{"compound": "tetragonal Al₂PtSrZn", "space_group": "I4mm", "method": "PBEsol", "elastic constant C33 [GPa]": 116.8, "elastic constant C44 [GPa]": 42.77, "Poisson's ratio (Hill average)": 0.316, "longitudinal speed of sound in a polycrystal [km/s]": 4.199, "transverse speed of sound in a polycrystal [km/s]": 2.180, "elastic Debye temperature [K]": 268.1}
{"compound": "trigonal FeV₂", "space_group": "P-3m1", "method": "PBEsol", "elastic constant C33 [GPa]": 347.3, "elastic constant C44 [GPa]": 134.2, "Poisson's ratio (Hill average)": 0.313, "longitudinal speed of sound in a polycrystal [km/s]": 7.143, "transverse speed of sound in a polycrystal [km/s]": 3.727, "elastic Debye temperature [K]": 546.9}